We ran rev-vdW-DF2 on chalcopyrite CdSiAs2 and found that its net moment is 0.00 μB/atom.
When ThAsS (P4/nmm, No. 129) is calculated with r²SCAN+rVV10, the net moment is 0.00 μB/atom.
We ran HSE06 hybrid DFT on BaPd(SeO3)2 (C2/c, No. 15) and found that its net moment is 0.00 μB/atom.
When SnF4 (I4/mmm) is calculated with r²SCAN+rVV10, the net moment is 0.00 μB/atom.
We ran r2SCAN meta-GGA on Sc5Rh2Ga4 (Pbam, No. 55) and found that its net moment is 0.00 μB/atom.
We ran r²SCAN+D4 on Zn2TeCl3 (P21/c) and found that its net moment is 0.00 μB/atom.
When UFeZn2 (P2_1/m, No. 11) is calculated with r2SCAN meta-GGA, the net moment is 0.00 μB/atom.
We ran r2SCAN meta-GGA on Gd2Mo4O15 (P-1, No. 2) (remark: the magnetic order is undecided) and found that its net moment is 0.00 μB/atom.
When antiperovskite La3AlN (Pm-3m) is calculated with r²SCAN+rVV10, the net moment is 0.00 μB/atom.
When Ca2Sn2As3P (C2, No. 5) is calculated with r²SCAN+rVV10, the net moment is 0.00 μB/atom.
We ran r2SCAN meta-GGA on La4Ti5Te3O24 (P1, No. 1) and found that its net moment is 0.00 μB/atom.
When Mg3TaIr4 (Im-3m, No. 229) is calculated with r2SCAN meta-GGA, the net moment is 0.00 μB/atom.
We ran r2SCAN meta-GGA on La4BiTe3 (I4/mmm, No. 139) and found that its net moment is 0.00 μB/atom.
When LiAg (I41/amd) is calculated with r2SCAN meta-GGA, the net moment is 0.00 μB/atom.
When Si64C (Cmm2, No. 35) is calculated with r2SCAN meta-GGA, the net moment is 0.00 μB/atom.
We ran r2SCAN meta-GGA on CaGeN (P4/nmm, No. 129) and found that its net moment is 0.00 μB/atom.
When ZrGa3 (Pm-3m) is calculated with r2SCAN meta-GGA, the net moment is 0.00 μB/atom.
We ran r2SCAN meta-GGA on Be36Ge(CN2)35N2 (I-42m) and found that its net moment is 0.00 μB/atom.
We ran r2SCAN meta-GGA on In2AlN3 (Cmc2_1, No. 36) and found that its net moment is 0.00 μB/atom.
When Nb2Mn3Ir (P63/mmc) is calculated with r2SCAN meta-GGA, the net moment is 0.00 μB/atom.
When Hf2VFeAl2 (Amm2) is calculated with r2SCAN meta-GGA, the net moment is 0.27 μB/atom.
We ran r2SCAN meta-GGA on GdGaGe (P3m1, No. 156) and found that its net moment is 0.00 μB/atom.
When MgAlH5 (C222_1, No. 20) is calculated with r2SCAN meta-GGA, the net moment is 0.00 μB/atom.
When Pb7BeGa16Te16Se16 (P1, No. 1) is calculated with HSEsol, the net moment is 0.00 μB/atom.